Calculated properties

* 4H-SiC in P63mc, Al on Si's site next to Be on Si's site, 4H polytype, charge -1, spin 1, on the hexagonal site of Si and the hexagonal site of Si, about C1 symmetry: PBEsol on HSE06 geometries (remark: such values missed their lab check; the ground state is unsure; not corrected for spin contamination; values under 150 MHz may be the supercell's) zero-field splitting D (spin-spin part only) 1907 MHz, size of the zero-field splitting E (spin-spin part only) 86 MHz
* cubic diamond (C), substitutional Zn dopant, q = +1, S = 3/2, approximately Td symmetry: r2SCAN on HSE06 geometries (remark: such values missed their lab check; not corrected for spin contamination; values under 150 MHz may be the supercell's) zero-field splitting D (spin-spin part only) 0.00 MHz, size of the zero-field splitting E (spin-spin part only) 0.00 MHz